Calculated properties

When the neutral Ta vacancy (next to 2 Al and 12 Ta) in Ta8Al (I4/mmm) (27-atom cell, Al-rich) is calculated with DFT (PBEsol), the E_form is 2.7 eV.